With HSE06 on r²SCAN geometries, we obtain for a Ga atom (bonded to 4 O; 2.65 Å from the defect) at an O vacancy holding one H (charge +1; as H on metal; the missing O was bonded to 3 Ga; nearest metals Ga at 2.0 Å, Ga at 2.2 Å, Ga at 2.7 Å, Ga at 3.0 Å and Ga at 3.3 Å) in non-crystalline In-Ga oxide of metal composition In:Ga = 1:5 (remark: such values missed their lab check; a learned potential made the glass; includes a lasting rearrangement of the glass; the sign means little, as η is near 1) a nuclear quadrupole coupling constant C_Q of ⁷¹Ga of -14.8 MHz. Calculations on the B interstitial ($\mathrm{B_{i}}$) in cubic diamond (C) (in the q = -1 charge state) with HSE06 (partly with r²SCAN force constants) + T-matrix (remark: not checked against measurements; from a small supercell, whose images affect the defect strongly) yield a resonant frequency of phonon–defect scattering of 12 THz. With LC-ωPBE-D3(BJ)/SMD//B3LYP-D4, we obtain for the aqueous cleavage of the Sn-O bond of Sn(OH)3-OSn(OH)3 (a cluster model of SnO2) by OH⁻ (3 further explicit waters, etchant at 1 mol/L, hydrolysis) (remark: this method missed its lab check; the change with temperature is unreliable; the metal has fewer neighbors than in many solids, so may react far more easily than its film; the metal may hold too few waters; ωB97M-V's barriers on metals are below measured ones; forms with a further bridge, which can be much lower, were left out) a base-10 logarithm of the per-bond Eyring rate in s⁻¹ at 80 °C and an etchant concentration of 1 mol L⁻¹ of 6.2. With transition-state theory on rev-vdW-DF2//r²SCAN+rVV10, we obtain for the reaction HfCl4 → HfCl3* + Cl* at a full inhibitor layer of butylphosphonic acid (bound by BuPO3H2 → PC4H10O3* + ½ H2; 5.7 per nm²) on clean (0001) facet of Ru (1.57 nm² surface unit cell, gas-phase pressure of 10 Pa) (remark: not checked against measurements; a higher saddle may lie on the way; an inhibitor lifts off the surface, over an unknown barrier; from a constrained structure, not a true saddle; includes a rearrangement of the surface; the inhibitors move aside, over an unknown barrier; the reference layer relaxed to a lower form; with estimated vibrations) a lg(r$_{net}$ / s⁻¹) per site, competing pathways excluded, T = 150 °C of -21.8, a lg(r$_{net}$ / s⁻¹) per site, competing pathways excluded, T = 250 °C of -17.8 and a lg(r$_{net}$ / s⁻¹) per site, competing pathways excluded, T = 350 °C of -15.0.